compound  symmetry  system  method  result
CaCoGa4  P21/m  neutral Ca interstitial, 24-atom cell  r2SCAN+rVV10  mean density of states in a window of roughly ±0.4 eV centred on EF 0.395 states/eV per atom
orthorhombic NbRh  Pmma  Rh-site Cd (site 2 of 2), 16.7% Cd  MN15-L  mean density of states in a window of roughly ±0.4 eV centred on EF 0.779 states/eV per atom
Fe2Pd3Ni7  Cmmm  -  PBEsol  mean density of states in a window of roughly ±0.4 eV centred on EF 1.087 states/eV per atom; spin polarization around the Fermi energy -60.95 %; ω_max(Γ) of the simulation cell 289.8 cm-1; highest spin moment of any atom 3.016 Bohr magnetons; ΔH_mix relative to Fe5Ni7 (Cmmm) and Pd5Ni7 (Cmmm) -37.17 meV atom⁻¹
tetragonal Pt2PdZn4  I4/mmm  neutral Zn on the Pt site, 28-atom cell  LDA  mean density of states in a window of roughly ±0.4 eV centred on EF 0.297 states/eV per atom